DFT results

A Ga atom (bonded to 4 O at 1.76 to 1.94 Å; at the interface) in a stack of a-SiO2/(010) β-Ga2O3 heterostructure was studied in HSE06 ΔSCF (remark: atoms' shifts narrowly missed their lab check; one small model of the interface), where its Ga 2p CLS vs. the average BE in the β-Ga2O3 interior equals 0.70 eV. Within DFT-PBEsol, RhAl [Pm-3m] (in shear on (112) along [-1-11], other stresses relaxed) is found to have a shear force per unit deformed area at 1.4% shear strain of 1.40 GPa, a shear force per unit deformed area at 3.5% shear strain of 2.86 GPa, a shear force per unit deformed area at 7% shear strain of 4.22 GPa, a shear force per unit deformed area at 10.5% shear strain of 5.95 GPa, a shear force per unit deformed area at 14% shear strain of 7.62 GPa and a shear force per unit deformed area at 17.5% shear strain of 9.20 GPa. Within DFT-r2SCAN, TaN [P-6m2] is found to have a clamped-ion bulk modulus under uniform strain of 361 GPa. BN* ⟶ B* + N* at the Si-terminated RhSi(011) surface (MnP structure, lattice constants b < a < c) was studied in optB88-vdW//rev-vdW-DF2 (remark: the same calculation in rev-vdW-DF2 missed its lab check), where its barrier height from the adsorbed reactant to the transition state equals 2.87 eV. A Zn atom (bonded to 4 O; 3.69 Å from the defect) at an O vacancy holding one H (charge +1; as H on metal; the missing O was bonded to 1 In, 1 Ga and 2 Zn; nearest metals Ga at 1.8 Å, Zn at 1.9 Å, In at 2.4 Å, Zn at 2.6 Å and Ga at 3.6 Å) in amorphous 1:3:2 indium-gallium-zinc oxide was studied in DFT-r2SCAN (remark: not checked against measurements; a learned potential made the glass; without the cell's charged background, about 0.2 eV higher per unit of positive charge; with the core hole its sign may differ), where its Zn 1s BE shift (initial state only) vs. mean Zn BE of the defect-free film equals 0.20 eV and its initial-state zinc 1s core-electron binding energy minus that of the same atom without the defect equals 0.06 eV. F on O's site in amorphous In-Zn oxide (In:Zn = 1:5) (charge +1, as a fluoride ion, with F bonded to Zn at 2.14 Å, Zn at 2.15 Å, Zn at 2.17 Å, In at 2.56 Å) was studied in DFT-r2SCAN (remark: a learned potential made the glass), where its harmonic frequency of the defect's highest localized mode with the host clamped equals 280 cm-1 and its Bader charge of that F equals -0.80 e. Within DD-PBE0 on r²SCAN+rVV10 geometries, perovskite SrTiO3 with 1 Sr replaced by La and 1 Ti by Al in a supercell of 4 formula units (minimum-energy configuration among those examined, symmetry P2, at zero applied stress) (remark: not checked against measurements) is found to have a calculated VBM–CBM gap of 3.57 eV. An unsupported (110) film with a thickness of 0.99 nm, made of copper dialuminide [#140] (atomic layers: 9, termination: Al on both faces, as-cut spacing to next Al layer: 1.35 Å, adsorbate: ordered O on top face, coverage: 4.9 atoms/nm²) was studied in DFT-r2SCAN, where its adsorbate height h_O measured from the film's topmost atom equals 1.03 Å and its d_min(O_ads–Al) equals 1.72 Å. Within DFT-PBEsol, the band of the bend of SiH bonded to three Si (4 modes per cell) at the reacting site after the step SiH2Cl2(g) → SiH2Cl* + Cl* (at two bonded surface atoms (bare Ge and bare Ge)) on H/Si(110) (H-capped everywhere but the reacting site) (cell area 1.3 nm²) (remark: not checked against measurements; the product may have lower forms) is found to have an IR band intensity per simulation cell (electric field along the surface normal) of 1.0 km/mol. the acid dissociation [BF2(OH)(H2O)] ⇌ [BF2(OH)2]⁻ + H⁺ in water was studied in PBE0-D3(BJ)/SMD//B3LYP-D4 with 12 explicit outer waters (remark: the same calculation in ωB97M-V/SMD missed its lab check; the method's mean absolute error on like measurements is 2.2 log units), where its acid ionization constant (pK_a) at 25 °C equals 2.5. MoZn6 [Fm-3m] was studied in r²SCAN+rVV10//rev-vdW-DF2 (remark: not checked against measurements), where its formation energy equals -0.03 eV per atom. Butanethiol adsorbed on hydroxylated m-ZrO2(-111) with 4.5 bridging OH/nm² (1.33 nm² supercell) was studied in optB88-vdW//r²SCAN+rVV10 (remark: not checked against measurements; includes a rearrangement of the surface), where its adsorption energy of the intact molecule, negative when bound equals -1.18 eV. interstitial F in amorphous InGaZnO4 (cooled at 270 K/ps) (at a site where it rests at charge -1 as a fluoride ion, with F bonded to Zn at 2.09 Å, In at 2.17 Å, In at 2.23 Å, Fermi level at the conduction band minimum, against ½F2) was studied in DFT-r2SCAN (remark: a learned potential made the glass; not checked against measurements; one site in one model; includes a lasting rearrangement of the glass), where its formation energy of the defect in the -1 charge state equals -3.57 eV. A surface O atom (bonded to H and Si, and to Ga of the adsorbate; donating an H bond to O; 0.1 Å below the adsorbate-free surface's top heavy atom) beside the adsorbed product of the step O-H* + GaEt3 → O-GaEt2* + C2H6 on α-cristobalite SiO2(101) surface with 4.9 single silanol groups per nm² (at a coverage of 0.61/nm²) was studied in HSE06 ΔSCF on r²SCAN+rVV10 geometries (remark: its lab check passed, but had no case like this; the product may have lower forms), where its oxygen 1s ionisation energy referred to the adsorbate-free surface's vacuum level after calibration against a single measured line equals 539.07 eV and its O 1s binding energy shift relative to the substrate peak equals 1.12 eV. Within DFT-r2SCAN, C(i) migration in dinickel silicide [#62] (highest saddle point for diffusion in the (100) plane, C coordinated by 4 Ni and 2 Si) is found to have a vibrational quantum of C for the lower of two modes orthogonal to the reaction coordinate (rigid host) of 62 meV and a vibrational quantum of C for the higher of two modes orthogonal to the reaction coordinate (rigid host) of 104 meV. Within RPBE//PBE0-D3(BJ), the gas-phase reaction Mo2O4Br4 → 2 MoO2Br2 (remark: not checked against measurements) is found to have a Δ_dissH(298 K) of -19.2 kJ/mol. Within PBEsol on r²SCAN geometries, Ga solute in nickel monosilicide [#62] (chemical-potential range limited by precipitation of the pure elements or by vacancies forming spontaneously, without other compounds as competing phases) (remark: not checked against measurements) is found to have an equilibrium Ea for interstitial diffusion from the ground-state site, Ni-rich of 4.87 eV and an equilibrium Ea for interstitial diffusion from the ground-state site, Si-rich of 3.69 eV. the reaction Ir(CH2CHCH2)(CO)3* → Ir(CO)3* + CH2CHCH2* on Al/Ir-terminated IrAl(110) was studied in optB88-vdW//rev-vdW-DF2 (remark: the same calculation in rev-vdW-DF2 missed its lab check), where its barrier height from the adsorbed reactant to the transition state equals 0.36 eV and its transition-state level on the energy profile, with the gas-phase reactant as zero equals -3.14 eV. Within r²SCAN + T-matrix, a substitutional indium impurity (InC) in carbon [#227] (defect charge of -1) (remark: not checked against measurements) is found to have a resonant frequency of phonon–defect scattering of 6.2 THz. Within HSE06 on r²SCAN geometries, an In atom (bonded to 5 O; 3.20 Å from the defect) at interstitial H (charge -1; as a hydroxyl; nearest metals Ga at 2.4 Å, In at 2.6 Å, In at 2.7 Å, In at 3.2 Å and In at 3.2 Å) in amorphous 2:2:1 indium-gallium-zinc oxide (remark: such values missed their lab check, which had only other elements; a learned potential made the glass; metals trap two of the electrons, and in HSE06 such forms are almost never as stable as charge +1; includes a lasting rearrangement of the glass) is found to have a QCC C_Q for In-115 of 314 MHz. Within one-shot HSE06 on r²SCAN+rVV10 orbitals and geometries, a substrate-free film of 5 cation planes cleaved parallel to (111) from a rhombohedral HfO2 crystal (R3) (indexed on a 5.1 × 5.1 × 5.1 Å cell, in-plane lattice relaxed, with areas as cut, bare, faces named by its polarization as cut) (remark: not checked against measurements; the film left that phase as it relaxed, and what it became depends on the search; the k-mesh can miss a band edge) is found to have a surface ionization energy at the positive end of the polarization of 5.71 eV, an IE of the P⁻ face of 8.11 eV, an electron affinity (positive polarization face) of 1.70 eV, an EA (negative polar face) of 4.11 eV and a calculated VBM–CBM gap (counting any surface states) of 4.00 eV. An O atom (of a hydroxyl; neighbours Ga at 1.90 Å (which has 4 O), Zn at 2.07 Å (5 O); H at 0.978 Å; 0.98 Å from the defect) at interstitial H (charge +1; as a hydroxyl; nearest metals Ga at 2.4 Å, Zn at 2.6 Å, Zn at 2.8 Å, Ga at 2.8 Å and In at 3.0 Å) in amorphous 1:1:2 indium-gallium-zinc oxide was studied in r²SCAN ΔSCF (remark: a learned potential made the glass; without the cell's charged background, about 0.2 eV higher per unit of positive charge), where its O 1s core-level binding energy shift relative to the O average in the defect-free film equals 1.99 eV. Within r²SCAN-D4//ωB97X-D3(BJ), gaseous c-C5F8 (name: octafluorocyclopentene) is found to have an IE_ad of 10.70 eV. Within DFT-r2SCAN, Pd substituting for Ru at the I1 intrinsic stacking fault on (0001) in ruthenium metal [#194] (remark: not checked against measurements; the reference site may not be converged) is found to have an E_seg at the site nearest the fault plane, negative for binding of -0.293 eV. SiH2Cl2_ads on molybdenum (111) was studied in detailed balance with unit sticking on RPBE//rev-vdW-DF2 (remark: the same calculation in rev-vdW-DF2 missed its lab check on binding energies; some starts fell apart, so it may be short-lived), where its common logarithm of the desorption rate coefficient k_des in s⁻¹ at 200 °C equals 4.4, its common logarithm of the desorption rate coefficient k_des in s⁻¹ at 300 °C equals 6.5 and its common logarithm of the desorption rate coefficient k_des in s⁻¹ at 400 °C equals 7.9. Y3Cu4Si4 [Immm] (r2SCAN structure, axes a < b < c) was studied in r²SCAN + spin-orbit coupling + Boltzmann transport with a constant relaxation time (remark: the same calculation in r2SCAN missed its lab check on Hall coefficients for a constant mean free path; so anisotropic that a polycrystal's value can lie far from the mean), where its ordinary low-field Hall coefficient RH for B ∥ a at 295 K (negative for electrons) equals 4.04 ×10⁻¹⁰ m³/C, its weak-field ordinary Hall coefficient at 295 K with the magnetic field along the b axis equals 0.686 ×10⁻¹⁰ m³/C, its low-field ordinary Hall coefficient RH at 295 K for B ∥ c equals 9.59 ×10⁻¹⁰ m³/C and its ordinary RH at 295 K (low-field limit, directional average, negative if electron-like) equals 4.77 ×10⁻¹⁰ m³/C. Within RPBE//r²SCAN+rVV10, the etch step *ReCl + *Cl → ReCl2(g) (the Re is an adatom, and takes Cl from the terrace) on Re(0001) + 3.8 Cl nm⁻² (terrace) (1.05 nm² surface cell) (remark: not checked against measurements; a higher saddle may lie on the way) is found to have a kinetic barrier of 0.57 eV and a reverse barrier from the adsorbed products of 0.45 eV. Within ωB97X-D3(BJ), gaseous Sc(SiClF2)Cl2 is found to have a molecular dipole moment of 0.67 D. O⁻ production by DEA to gas-phase NbOF with NbF as the neutral fragment was studied in ωB97M-V//ωB97X-D3(BJ) (remark: not checked against measurements; unsure, as CCSD(T) disagrees), where its reaction threshold energy from thermochemistry at 0 K equals 5.88 eV. Within one-shot HSE06 on r²SCAN+rVV10 orbitals and geometries, an isolated slab with 4 metal-atom layers built from bulk P42/nmc Hf0.5Zr0.5O2 in the (110) orientation (orientation given for a 3.6 × 3.6 × 5.2 Å bulk cell, Hf planes alternating with Zr planes, adsorbate-free, no symmetry breaking allowed) (remark: not checked against measurements; keeps its phase only while its symmetry is held; the k-mesh can miss a band edge) is found to have an average bulk-based EA of the two surfaces of 2.99 eV. Within r²SCAN+rVV10//rev-vdW-DF2, cleavage of the bond between Al and the CH3CH(CH2)CH3 ligand in Al(CH3CH(CH2)CH3)F* yielding AlF* and CH3CH(CH2)CH3* on Al-terminated γ-TiAl(110) (remark: this method puts whole depositions too far uphill; the slab's lower magnetic state isn't used) is found to have a reaction energy with each species adsorbed separately of 0.67 eV. A vacancy of P in zinc-blende InP [F-43m] (net spin 1 μB at charge +2 and 0 μB at charge +1) was studied in DFT-HSE06 (remark: one charge is never the lowest (negative U); one vibration describes it poorly; such values missed their lab check), where its effective mode energy in charge state +2, one-dimensional +2/+1 configuration coordinate equals 6 meV, its Huang-Rhys parameter for charge state +1, from the relaxed geometry of charge state +2 equals 67, its effective mode energy in charge state +1, one-dimensional +2/+1 configuration coordinate equals 9 meV and its emission bandwidth at 0 K for electron capture by a center of charge +2 equals 0.14 eV.